* [Cu(C2O4)2]³⁻ in aqueous solution, distorted T-shaped, singlet, ligand bound by 3 carboxyl O; ligand, in any protonation state: oxalate: B3LYP-D4/C-PCM with no outer waters shortest bond length from Cu to the ligand's carboxyl O 1.914 Å, longest bond length from Cu to the ligand's carboxyl O 2.291 Å